{"formula": "gas-phase dissociation HfH(NMe2)2⁻ → Hf(NMe2)2⁻ + H", "xc": "ωB97M-V//ωB97X-D3(BJ)", "remark": "not checked against measurements", "0 K dissociation energy [eV]": 3.08}
{"formula": "the gas-phase dissociation GeH2F⁺ → GeH2 + F⁺", "xc": "ωB97M-V//ωB97X-D3(BJ)", "remark": "not checked against measurements", "0 K dissociation energy [eV]": 13.36}
{"formula": "the gas-phase dissociation Hf(NH2)2⁺ → Hf(NH2)⁺ + NH2", "xc": "ωB97M-V//ωB97X-D3(BJ)", "remark": "not checked against measurements; spin-contaminated", "0 K dissociation energy [eV]": 4.31}
{"formula": "gas-phase dissociation SiH3(OMe)⁺ → SiH2(OMe)⁺ + H", "xc": "ωB97M-V//ωB97X-D3(BJ)", "remark": "not checked against measurements", "0 K dissociation energy [eV]": 0.75}
{"formula": "the gas-phase dissociation ReCl3⁺ → ReCl2⁺ + Cl", "xc": "ωB97M-V//ωB97X-D3(BJ)", "remark": "not checked against measurements", "0 K dissociation energy [eV]": 3.87}
{"formula": "the gas-phase dissociation ReCl2⁺ → ReCl + Cl⁺", "xc": "ωB97M-V//ωB97X-D3(BJ)", "remark": "not checked against measurements; a ground state's spin is unsure", "0 K dissociation energy [eV]": 8.36}
{"formula": "gas-phase dissociation MoCl4(NEtMe)⁻ → MoCl4 + NEtMe⁻", "xc": "ωB97M-V//ωB97X-D3(BJ)", "remark": "not checked against measurements", "0 K dissociation energy [eV]": 4.83}
{"formula": "loss of CO⁺ from gaseous FeI(CO)2⁺ to leave neutral FeI(CO)", "xc": "ωB97M-V//ωB97X-D3(BJ)", "remark": "not checked against measurements", "0 K dissociation energy [eV]": 7.23}
{"formula": "SiFClI2⁺ → Cl⁺ + SiFI2 in the gas phase", "xc": "ωB97M-V//ωB97X-D3(BJ)", "remark": "not checked against measurements", "0 K dissociation energy [eV]": 7.97}
{"formula": "the gas-phase dissociation toluene⁺ → C7H7 (SMILES Cc1[c]cccc1) + H⁺", "xc": "ωB97M-V//ωB97X-D3(BJ)", "remark": "not checked against measurements", "0 K dissociation energy [eV]": 9.64}
{"formula": "SiH2FI⁻(g) → SiH2I(g) + F⁻(g)", "xc": "ωB97M-V//ωB97X-D3(BJ)", "remark": "not checked against measurements", "0 K dissociation energy [eV]": 3.52}
{"formula": "gas-phase dissociation (SiMeCl2)2⁺ → CH3SiCl2SiCl2CH2 + H⁺", "case": "parent molecule: 1,1,2,2-tetrachloro-1,2-dimethyldisilane", "xc": "ωB97M-V//ωB97X-D3(BJ)", "remark": "not checked against measurements", "0 K dissociation energy [eV]": 8.72}
{"formula": "the gas-phase dissociation SbBr2(NH2)⁻ → SbBr(NH2) + Br⁻", "xc": "ωB97M-V//ωB97X-D3(BJ)", "remark": "not checked against measurements", "0 K dissociation energy [eV]": 1.38}
{"formula": "RuH2Cl2⁻(g) → RuHCl2(g) + H⁻(g)", "xc": "ωB97M-V//ωB97X-D3(BJ)", "remark": "not checked against measurements", "0 K dissociation energy [eV]": 4.43}
{"formula": "the gas-phase dissociation HNCO⁺ → CO⁺ + NH", "case": "parent molecule: isocyanic acid", "xc": "ωB97M-V//ωB97X-D3(BJ)", "remark": "not checked against measurements", "0 K dissociation energy [eV]": 6.46}
{"formula": "gas-phase dissociation AlH(OMe)⁻ → AlH + OCH3⁻", "xc": "ωB97M-V//ωB97X-D3(BJ)", "remark": "not checked against measurements", "0 K dissociation energy [eV]": 2.98}